First-principles data

Calculations on Hf₂SZr (space group Cmcm) with HSE06 hybrid DFT yield a θD from elastic constants of 308.7 K.

Calculations on MgTiBr6 (space group R-3) with r2SCAN meta-GGA yield a θD from elastic constants of 232.2 K.

Calculations on BaCu₂GeS₄ (space group I222) with r2SCAN meta-GGA yield a θD from elastic constants of 193.3 K.

With DFT (PBEsol), we obtain for Hf₃N₇V₄ (space group C2/m) a θD from elastic constants of 599.4 K.